Calculated properties

Rh self-diffusion along the coincidence interface of Rh(111) with N-terminated TiN(111), matched at 16:13 surface cells, rotated by 13.9°, TiN strained by -0.4% and -0.4%
functional: RPBE
remark: the same calculation in r2SCAN missed its lab check; an idealized interface
energy barrier for rhodium-vacancy migration parallel to [$\bar{1}$01]: 1.24 eV
energy barrier for rhodium-vacancy migration parallel to [1$\bar{2}$1]: 1.24 eV
E$_m$(Rh_i) along [$\bar{1}$01], self-interstitial: 1.41 eV
E$_m$(Rh_i) along [1$\bar{2}$1], self-interstitial: 1.41 eV

Rh self-diffusion along the Σ5 (310)[001] symmetric tilt grain boundary in fcc Rh
functional: DFT (PBEsol)
remark: the same calculation in r2SCAN missed its lab check
energy barrier for rhodium-vacancy migration parallel to [001]: 0.89 eV
energy barrier for rhodium-vacancy migration parallel to [1$\bar{3}$0]: 0.90 eV
E$_m$(Rh_i) along [001], self-interstitial: 0.27 eV
E$_m$(Rh_i) along [1$\bar{3}$0], self-interstitial: 0.26 eV